Computed values

an optimally tuned hybrid (PBE-based) run on Ca3GeO [R-3m] finished: short-range HFX fraction αSR (tuned) = 22.1 %, Wannier spread Ω of the orbital used for tuning = 5.01 Å²
an optimally tuned hybrid (PBE-based) run on stibnite-type bismuth sulphide finished: short-range HFX fraction αSR (tuned) = 19.4 %, Wannier spread Ω of the orbital used for tuning = 3.12 Å²
an optimally tuned hybrid (PBE-based) run on Li2MgHfO4 [P2/c] finished: short-range HFX fraction αSR (tuned) = 31.1 %, Wannier spread Ω of the orbital used for tuning = 0.96 Å²
an optimally tuned hybrid (PBE-based) run on LiMg2InTe4 [I-42m] finished: short-range HFX fraction αSR (tuned) = 39.5 %, Wannier spread Ω of the orbital used for tuning = 2.96 Å²